Q: What does r2SCAN give for ordered LaGe$_{0.5}$Si$_{0.5}$ [Cmc2$_{1}$]?
A: The DOS at the Fermi level is 0.66 per eV per atom.